Computed values

am-Al2O3 with a surface OH concentration of 7.2 per nm², surface Al atom (bonded to 4 O, and to O of the adsorbate; 1.7 Å below the adsorbate-free surface's top heavy atom) beside intact adsorbed AlMe2(OiPr), coverage 0.90 per nm² by HSE06 ΔSCF on r²SCAN+rVV10 geometries (remark: its lab check passed, but had no case like this; one small patch, and a learned potential made the glass; the surface is metastable, as it has a lower form; its calibration, in a metal, may not carry over; a bond of the surface opens) => aluminum 2p3/2 ionisation energy referred to the adsorbate-free surface's vacuum level after calibration against a single measured line 79.76 eV